Calculated properties

crystal; space group; method; theoretical band-gap energy [eV]
WTaN2; P3m1; HSE; 0.00